{"formula": "La3NiGa", "sg": "C2/m, No. 12", "xc": "r²SCAN", "density [g/cm³]": 6.90, "energy above competing phases [meV/atom]": 28, "cohesive energy [eV/atom]": 4.24, "states at Fermi level [per eV per atom]": 0.89}
{"formula": "Sr2ZnAsN", "sg": "P21/m", "xc": "HSE", "calculated band gap [eV]": 1.5}
{"formula": "(02-3)-oriented Mn3Fe9Rh surface", "sg": "P1, No. 1", "xc": "r²SCAN", "surface energy [J/m2]": 2.2}
{"formula": "Pr2Hf2O7 pyrochlore", "xc": "HSE", "remark": "4f levels left out", "calculated band gap [eV]": 5.7}